Calculated properties

| crystal | space group | theory | result |
|---|---|---|---|
| RbTlClF | P3m1 | r2SCAN+rVV10 | NN Rb–F separation 2.77 angstrom; NN Tl–F separation 2.86 angstrom; NN Tl–Cl separation 3.10 angstrom |
| C12H7NO3 | P-1 | r2SCAN+rVV10 shifted to the HSE06 gap | RI (long-wavelength limit) 1.98; high-frequency relative permittivity 3.91; refractive index at 589 nm 2.13; long-wavelength refractive-index anisotropy 0.818; Δn(589 nm) 1.092; photon energy at which the direct absorption coefficient reaches 1 μm⁻¹ 2.96 eV |
| ordered Ta0.5Nb0.5S2 | Pm | r2SCAN+rVV10 | mh at 3° to [100] 1.8 m_e; hole effective mass along b 1.9 m_e; hole effective mass at 3° from the normal to the ab plane 5.4 m_e |
| RbMnI3 | P-1 | r2SCAN+U+rVV10 | total magnetic moment per atom 0.00 μB per atom |
| K2LiGaBi2 | Ibam | r2SCAN+rVV10 | Pugh's ductility index (B/G) 1.71; longitudinal speed of sound 2.73 km/s; transverse wave speed cT 1.57 km/s; average sound velocity 1.74 km/s; Debye temperature θD 164 K; glass limit of κ_lat 0.33 W m-1 K-1 |
| Y2CuAg | Amm2 | r2SCAN | atomic volume 23.2 Å³/atom |
| LiH2SeI | Pmma | r2SCAN | r²SCAN bandgap excluding SOC 3.65 eV |
| Ta6S | C2/c | r2SCAN | Re εr at 633 nm wavelength 4.9; imaginary part of the relative permittivity at 633 nm 27 |
| La2Rh3PtGe4 | P-4m2 | r2SCAN | ε2^inter(3 eV) 11; ε2^inter(5 eV) 8.5 |
| Y8FeIn3 | P63mc | r2SCAN | NN Y–Fe separation 2.69 angstrom; NN Y–In separation 3.08 angstrom |
| GdYO2Br2 | P4mm | r2SCAN+rVV10 | electric field gradient Vzz at Gd 13.6 ×10²¹ V/m²; gadolinium electric field gradient (EFG) asymmetry parameter 0.00; abs(CQ) for Gd 419 MHz; Gd NQR frequency ν_NQR (highest line) 209 MHz; electric field gradient Vzz at Y 8.13 ×10²¹ V/m²; yttrium electric field gradient (EFG) asymmetry parameter 0.00 |
| Ca3In2Sn4 | C2/m | r2SCAN | NN In–Sn separation 2.88 angstrom; NN Sn–Sn separation 2.92 angstrom; NN Ca–Sn separation 3.17 angstrom |